According to r²SCAN, tetragonal Eu<sub>2</sub>CuO<sub>4</sub> [I4/mmm] has a hydrostatic pressure coefficient of the energy gap of -11.9 meV/GPa, a computed volume deformation potential of the band gap a<sub>V</sub> of 1.73 eV, a computed slope of the minimum direct gap vs. ln(V/V<sub>0</sub>) of 1.98 eV, a slope of ln(magnetic moment) vs. ln(volume) of 0.08 and a bulk modulus of elasticity of 145 GPa.
At the r²SCAN level, tetragonal TlSr<sub>2</sub>Al<sub>2</sub>F<sub>11</sub> [I4/mmm] shows a conduction-band effective mass parallel to the ab plane of 0.88 m₀ and a c-axis electron effective mass of 33 m₀.
At the r2SCAN+rVV10 level, orthorhombic K<sub>2</sub>CuP [Cmcm] shows a G-modulus of 13.1 GPa, a Young's modulus E of 34.0 GPa, a ν of 0.30, a density of 2.82 g cm⁻³, a bulk modulus of elasticity of 27.5 GPa and a universal anisotropy of 2.4.
At the r²SCAN level, 151Eu Mössbauer spectroscopy of hexagonal Eu(OH)<sub>3</sub> [P6<sub>3</sub>/m] shows an isomeric shift of Eu referred to EuF<sub>3</sub> of 1.6 mm/s.
At the r²SCAN level, orthorhombic La<sub>2</sub>NiSn<sub>3</sub> [Pmm2] shows a bulk resistivity times mean free path along the axis where the product is largest of 47.4 ×10⁻¹⁶ Ω m².
At the r²SCAN level, rhombohedral Tl<sub>6</sub>PuO<sub>12</sub> [R-3] shows a bulk resistivity times mean free path along the axis where the product is largest of 84.7 ×10⁻¹⁶ Ω m² and a transport spin polarisation of -8 %.
At the r²SCAN level, tetragonal CsRa<sub>2</sub>Nb<sub>3</sub>O<sub>10</sub> [P4/mmm] shows a heat of formation of -2.98 eV per atom.
According to r²SCAN, tetragonal SrCaMg [P4/nmm] has a CIE 1976 lightness of 91, an a* value of -3, a b* coordinate in CIELAB colour space of 7 and a CIELAB chroma of 7.
According to r2SCAN+rVV10, (H3O)2HfF6 [P-3m1] has an electron effective mass m<sub>n</sub>* (density of states) of 0.63 m₀, an effective density of states at the conduction band edge at 300 K of 1.3e+19 cm^-3, an E<sub>CB2</sub> − E<sub>CB1</sub> of 0.64 eV, an effective hole mass of 19 m₀, a hole DOS effective mass of 32 m₀ and a valence band effective density of states N<sub>v</sub> at 300 K of 4.6e+21 cm^-3.
At the r2SCAN+rVV10 shifted to the HSE06 gap level, orthorhombic TlAuUS<sub>3</sub> [Cmcm] shows a refractive index at 589 nm for light polarized along a of 3.19, a refractive index n along [010] at λ = 589 nm of 3.21 and a refractive index at 589 nm for light polarized along c of 2.98.
According to r²SCAN, tetragonal Nb<sub>6</sub>FeRh [I4/mmm] has a heat of formation of -0.09 eV per atom.
At the r2SCAN+U level, V4OF11 [P1] shows an oxygen electric field gradient (V<sub>zz</sub>) of 0.46 ×10²¹ V/m², an O-site field-gradient asymmetry parameter of 0.53, a size of the O NMR quadrupolar coupling C<sub>Q</sub> of 0.284 MHz and an O NQR frequency ν<sub>NQR</sub> (highest line) of 0.081 MHz.